Calculated properties

amorphous InGaZnO4, O atom (bonded to 1 In and 2 Ga; 2.84 Å from the defect) at an O vacancy (charge 0; the missing O was bonded to 2 In and 1 Ga; nearest metals In at 1.4 Å, Ga at 1.7 Å, In at 2.2 Å, Ga at 3.7 Å and Ga at 3.7 Å)
functional: r2SCAN
remark: not checked against measurements; a learned potential made the glass; with the core hole its sign may differ
ΔEB(O 1s, initial state) with respect to the pristine-film O average: 0.01 eV
O 1s binding energy shift in the initial-state approximation, relative to the same atom without the defect: 0.00 eV

MoCl4* → MoCl3* + Cl* on Mo(110) precovered with 10.7 H/nm², 1.12 nm² surface supercell
functional: RPBE//rev-vdW-DF2
remark: it may split as it lands
activation energy from the adsorbed reactant: 0.24 eV